1. copper chromium tungsten sulfide CuCrWS4 (P2/m): PBE mean distance from the Cu site to its 2 nearest neighbours 2.153 Å
2. potassium tetrafluorocuprate(II) (C2/m): PBE mean distance from the Cu site to its 2 nearest neighbours 1.883 Å